DFT results

With DFT (r2SCAN), we obtain for the F-Be pair (F_{N}–Be_{Ga}) in alpha-gallium nitride (Cs-symmetric defect, net charge +1) a mean distance from Be to 3 N neighbours (for the defect's Be) of 1.706 Å, a mean distance from F to 3 Ga neighbours (for the defect's F) of 2.114 Å and a net spin moment of 0 μB.